Computed values

| crystal | case | functional | remark | result |
|---|---|---|---|---|
| amorphous InGaZnO4 | O atom (bonded to 1 In, 1 Ga and 2 Zn; to 1 Ga and 2 Zn without the defect; 1.94 Å from the defect) at an O vacancy (charge +2; the missing O was bonded to 2 In and 1 Zn; nearest metals Zn at 2.0 Å, In at 2.1 Å, In at 2.3 Å, Zn at 2.7 Å and Zn at 3.1 Å) | LAK on r²SCAN geometries | such values missed their lab check; a learned potential made the glass | quadrupole coupling C_Q of ¹⁷O -2.20 MHz |
| amorphous multicomponent oxide with In, Ga and Zn cations in a mole ratio of 3:1:2 | O atom (bonded to 3 In and 1 Zn at 1.97 to 2.35 Å), pristine structure from quench run 5 | r2SCAN | such values missed their lab check; a learned potential made the glass | quadrupole coupling C_Q of ¹⁷O -1.30 MHz; field-gradient asymmetry η 0.08 |